## 4H-SiC, complex of a vanadium substitutional on Si and the Si vacancy, 4H polytype, charge -1, spin 1, on the hexagonal site of Si and the quasi-cubic site of Si, about Cs symmetry, nucleus: Si with 4 C at 1.84 to 1.90 Å, 1.84 Å from the atom with the most spin
r²SCAN on HSE06 geometries results
net spin on the atom (in its Voronoi cell): 0.001 electrons

## near-interface interstitial O atom in the Al2O3-on-GaN(0001) stack, 3.8 Å into the amorphous Al2O3 from interface 1, the Ga face, (0001), of GaN against Al2O3, bonded to 2 Al + 1 O at charge 0, bonded to 3 Al at charge -2
HSE results
remark: one site in one model; a metastable level; this method missed its lab check
transition level above valence band of GaN (0/-1): 1.36 eV
transition level below conduction band of GaN (0/-1): 1.85 eV
transition level above valence band of amorphous Al2O3 (0/-1): 2.18 eV
transition level below conduction band of amorphous Al2O3 (0/-1): 3.26 eV
transition level above valence band of GaN (-1/-2): 0.69 eV
transition level below conduction band of GaN (-1/-2): 2.52 eV

## CH3 on Ir(211) in the presence of preadsorbed Cp (1.6 × 10¹⁴ cm⁻²), 1.82 nm² cell
RPBE//rev-vdW-DF2 results
remark: the same calculation in rev-vdW-DF2 missed its lab check on clean surfaces; the clean surface's cell may differ in width
change in adsorption energy from the clean surface (positive if weaker): 0.14 eV

## Cl-covered InP(110) at a coverage of 10.9 Cl atoms/nm², starting from the clean surface, reaction 1/2 Cl2(g) → Cl(surface), 1.47 nm² cell
HSE06//r²SCAN+rVV10 results
remark: r2SCAN+rVV10 missed its lab check on metals; a rebuilt layer, which a real surface needn't reach
mean reaction energy (from zero up to this coverage): -1.50 eV
mean reaction energy (from 8.2 per nm² up to this coverage): -1.31 eV